{"formula": "RbLiHgBr4", "sg": "P21/m", "xc": "r2SCAN + SOC", "valence spin splitting [meV]": 0.00, "valence spin splitting coefficient α [eV Å]": 0.00, "conduction spin splitting [meV]": 0.00, "conduction spin splitting coefficient α [eV Å]": 0.00}
{"formula": "KNaSc₂Cl₈", "sg": "P2/m, #10", "xc": "r2SCAN + SOC", "valence spin splitting [meV]": 0.00, "valence spin splitting coefficient α [eV Å]": 0.00, "conduction spin splitting [meV]": 0.00, "conduction spin splitting coefficient α [eV Å]": 0.00}
{"formula": "C₁₅H₁₁Cl₂NOS", "sg": "P1̄, #2", "xc": "r2SCAN + SOC", "valence spin splitting [meV]": 0.00, "valence spin splitting coefficient α [eV Å]": 0.00, "conduction spin splitting [meV]": 0.00, "conduction spin splitting coefficient α [eV Å]": 0.00}
{"formula": "Ga₂SeS₂", "sg": "Cc, #9", "xc": "r2SCAN + SOC", "valence spin splitting [meV]": 10, "valence spin splitting coefficient α [eV Å]": 0.10, "conduction spin splitting [meV]": 0.00, "conduction spin splitting coefficient α [eV Å]": 0.08}
{"formula": "Ti₂Rh₂BiSb", "sg": "Pm, #6", "xc": "r2SCAN + SOC", "valence spin splitting [meV]": 0.00, "conduction spin splitting [meV]": 0.00}
{"formula": "Ba2Cd2Sb3", "sg": "C2/m", "xc": "r2SCAN + SOC", "valence spin splitting [meV]": 0.00, "valence spin splitting coefficient α [eV Å]": 0.00, "conduction spin splitting [meV]": 0.00, "conduction spin splitting coefficient α [eV Å]": 0.00}
{"formula": "CsSb₂S₄", "sg": "P1̄, #2", "xc": "r2SCAN + SOC", "valence spin splitting [meV]": 0.00, "valence spin splitting coefficient α [eV Å]": 0.00, "conduction spin splitting [meV]": 0.00, "conduction spin splitting coefficient α [eV Å]": 0.00}
{"formula": "C₄H₁₁NO₃S", "sg": "P2₁/c, #14", "xc": "r2SCAN + SOC", "valence spin splitting [meV]": 0.00, "valence spin splitting coefficient α [eV Å]": 0.00, "conduction spin splitting [meV]": 0.00, "conduction spin splitting coefficient α [eV Å]": 0.00}
{"formula": "Ca₃ScRhO₆", "sg": "R3̄c, #167", "xc": "r2SCAN + SOC", "valence spin splitting [meV]": 0.00, "valence spin splitting coefficient α [eV Å]": 0.00, "conduction spin splitting [meV]": 0.00, "conduction spin splitting coefficient α [eV Å]": 0.00}
{"formula": "KTlBr₂", "sg": "P4/mmm, #123", "xc": "r2SCAN + SOC", "valence spin splitting [meV]": 0.00, "valence spin splitting coefficient α [eV Å]": 0.00, "conduction spin splitting [meV]": 0.00, "conduction spin splitting coefficient α [eV Å]": 0.00}
{"formula": "Na₆ZnO₄", "sg": "P6₃mc, #186", "xc": "r2SCAN + SOC", "valence spin splitting [meV]": 0.00, "conduction spin splitting [meV]": 0.00}
{"formula": "LaWN3", "sg": "R3c", "xc": "r2SCAN + SOC", "valence spin splitting [meV]": 0.00, "conduction spin splitting [meV]": 370}
{"formula": "CsAgScCl5", "sg": "C2/c", "xc": "r2SCAN + SOC", "valence spin splitting [meV]": 0.00, "valence spin splitting coefficient α [eV Å]": 0.00, "conduction spin splitting [meV]": 0.00, "conduction spin splitting coefficient α [eV Å]": 0.00}
{"formula": "SrScSi₄N₇", "sg": "P6₃mc, #186", "xc": "r2SCAN + SOC", "valence spin splitting [meV]": 0.00, "conduction spin splitting [meV]": 0.00}
{"formula": "KSr(BH₄)₃", "sg": "Pna2₁, #33", "xc": "r2SCAN + SOC", "valence spin splitting [meV]": 2, "conduction spin splitting [meV]": 4}
{"formula": "Rb₂KSbF₆", "sg": "R3, #146", "xc": "r2SCAN + SOC", "valence spin splitting [meV]": 3, "conduction spin splitting [meV]": 36, "conduction spin splitting coefficient α [eV Å]": 0.22}